First-principles data

Calculations on HgCd2Te3 in #9 with r2SCAN+rVV10 and r2SCAN yield an elastic stiffness constant C44 of 11.6 GPa, an elastic stiffness constant C55 of 11.7 GPa, an elastic stiffness constant C66 of 15.5 GPa, an elastic stiffness constant C15 of 5.5 GPa, an elastic stiffness constant C25 of -5.5 GPa and an elastic stiffness constant C35 of -0.1 GPa.